Formula; Space group; System; Method; Result
alpha-V2O5; Pmmn; Fe substituting for V, 1 in 8; PBEsol+DMFT; "long-time d-shell moment in the paramagnet (maximum over sites) 2.615 μB; maximum instantaneous local moment of a d shell 2.919 μB"
tetragonal AlAu3Mn2; P4mm, tetragonal; Pt substitutional on Au (PtAu) (next to 4 Al, 1 Au and 5 Mn), 1 out of 12; PBEsol+DMFT; "long-time d-shell moment in the paramagnet (maximum over sites) 3.876 μB; maximum instantaneous local moment of a d shell 3.961 μB"
orthorhombic IrTiSi; Pnma, orthorhombic; Co substitutional on Ti (CoTi), 1 out of 8; PBEsol+DMFT; "long-time d-shell moment in the paramagnet (maximum over sites) 0.653 μB; maximum instantaneous local moment of a d shell 1.604 μB"
monoclinic NiFeSe4; C2/m, monoclinic; nanosheet, 2-layer-thick film; PBEsol+DMFT; "long-time d-shell moment in the paramagnet (maximum over sites) 1.310 μB; maximum instantaneous local moment of a d shell 2.016 μB; m*/m_band 2.414"